tetragonal VCr8 (I4/mmm, no. 139) by r2SCAN → D_calc 6.66 g cm⁻³, formation energy ΔE_cp relative to the most competing phases 6 meV per atom, atomization energy per atom 3.61 eV per atom, total density of states (TDOS) at E_F 0.33 per eV per atom
orthorhombic GeH3Cl (Cmc21, no. 36), (201) surface plane by r²SCAN+rVV10 → E_surf 0.15 J/m2
rhombohedral CuAlP2S6 (R3, no. 146) by r²SCAN+rVV10 → cell volume per atom 19.8 Å^3/atom
HgTeSe2 (C2/m) by HSE06+D3 → theoretical band-gap energy 0.88 eV
cubic MnPd7 (Fm-3m, no. 225) by r2SCAN → cell volume per atom 14.9 Å^3/atom
orthorhombic NbCoSi (Pnma, no. 62) by r2SCAN → width of the energy window where the principal components of Re ε differ in sign 0.00 eV, chroma √(a*² + b*²) 2, lightness index L* 79, a* value 0.00, b* 2, lowest principal plasma energy 1.30 eV
triclinic NiCoV4O12 (P1, no. 1) by r²SCAN+U → cell volume per atom 11.0 Å^3/atom
cubic ErTl (Pm-3m, no. 221) by r2SCAN (remark: 4f moments left out) → net magnetic moment μ 0.00 μ_B/atom
YWN2 (P-1), temperature: 300, grain: 20 by r²SCAN+rVV10 → c-axis phonon thermal conductivity κ_ph at T = 300 K (Boltzmann transport equation, r²SCAN meta-GGA) 13.52 W m⁻¹ K⁻¹
Ag3Te2S (Cmcm) by r²SCAN+rVV10 → formation energy from the elements -0.02 eV per atom
monoclinic HfTa2Te6 (C2/m, no. 12) by optB86b-vdW → net magnetic moment μ 0.00 μ_B/atom
cubic Mn6Ni16Si7 (Fm-3m, no. 225) by r2SCAN → formation energy from the elements -0.52 eV per atom
tetragonal Ag2MgGeS4 (P-42m, no. 111) by r2SCAN → D_calc 4.09 g cm⁻³, formation energy ΔE_cp relative to the most competing phases 35 meV per atom, atomization energy per atom 3.51 eV per atom
monoclinic Pb7Bi4Se13 (C2/m, no. 12) by r²SCAN+rVV10 → B_0 45 GPa
DyCrO3 (Pnma) by r²SCAN+U → D_calc 7.99 g cm⁻³, formation energy ΔE_cp relative to the most competing phases -67 meV per atom [experimental value: density = 7.85 g/cm³]
Sc2Rh3Ge5 (C2/c), (021) surface by PBEsol → E_surf 1.23 J/m2
orthorhombic Ca2AlCrO5 (Ima2, no. 46) by r²SCAN+U → theoretical smallest direct band-gap energy E_g,dir 2.94 eV
monoclinic Li4SrCa2Si2N6 (C2/m, no. 12) by HSE06 → theoretical band-gap energy 3.39 eV
monoclinic Cs4Rb2O (P21/m, no. 11), (010) surface plane by r2SCAN (remark: perhaps lowered by a distortion) → E_surf 0.06 J/m2
trigonal LiRhTe2 (P-3m1, no. 164) by r²SCAN, intrinsic part, bands filled at 300 K → r2SCAN spin Hall conductivity with spin polarization parallel to the spin current 38 ħ/e S/cm, intrinsic spin Hall conductivity calculated with r²SCAN 36 ħ/e S/cm
orthorhombic HfTi2O (Cmmm, no. 65) by r2SCAN → formation energy from the elements -1.55 eV per atom
monoclinic Sr3Al2As4 (C2/c, no. 15) by r²SCAN+rVV10 → D_calc 4.27 g cm⁻³, formation energy ΔE_cp relative to the most competing phases -42 meV per atom, atomization energy per atom 4.01 eV per atom [experimental value: density = 4.259 g/cm³ (monoclinic, 200 K, from X-ray cell)]
Y4Bi3Te (I4/mmm) by Meep, on r²SCAN → extinction ratio of the wire-grid polariser at a wavelength of 365 nm 28.2 dB, WGP transmission T (λ = 365 nm) 65 %
monoclinic K4GaAl2Si3O12Br (Cc, no. 9) by HSE06 → theoretical smallest direct band-gap energy E_g,dir 5.78 eV